r²SCAN ΔSCF on r²SCAN+rVV10 geometries gives a C atom (in C3H10N, which has no bond to the surface; bonded to 3 H and C) of reacted HNEtMe (turned into C3H10N (with H from the slab, with no bond to the surface)) on α-cristobalite SiO2(101) with 4.9 single silanols per nm² (coverage 0.61 per nm²) (remark: its lab check passed, but had no case like this; other products may be lower) a C 1s binding energy (referenced to the vacuum level of the adsorbate-free surface, calibrated to one measured line) of 291.01 eV.